{"compound": "aniline adsorbed on Ge(100)-(2×1), with one Cl on each dimer atom", "system": "coverage 0.78 × 10¹⁴ cm⁻², molecular state", "method": "r²SCAN+rVV10", "shortest bond length between an N atom of the adsorbate and an Ge atom of the surface [Å]": 2.15, "shortest hydrogen bond donated by the adsorbate's N-H group, H···Cl distance [Å]": 2.41, "largest change in carbon-nitrogen bond length on adsorption [Å]": 0.055, "largest change in nitrogen-hydrogen bond length on adsorption [Å]": 0.017, "largest Δr(C–C) upon adsorption [Å]": -0.010}